First-principles data

Crystal & Functional & Remark & Result \\
\hline
amorphous Ge44Sb19Se37 & r2SCAN+rVV10 & a learned potential made the glass; this method failed its lab check; its conductivities tend to be low & Allen–Feldman κ at 600 K 0.197 W/m·K \\
(SiO$_2$)$_{0.723}$(SrO)$_{0.213}$(Al$_2$O$_3$)$_{0.064}$ glass & r2SCAN+rVV10 & a learned potential made the glass & density (d) 2.857 g/cm^3; elastic modulus 69.032 GPa; average number of nearest neighbors per cation 4.534; average nearest-neighbor bond length 1.931 Å; ΔE$_{form}$ -3.110 eV atom⁻¹ \\